r2SCAN gives InNbS2 (P-6m2, no. 187) a closest Nb–S contact distance of 2.47 angstrom and a closest In–S contact distance of 2.80 angstrom.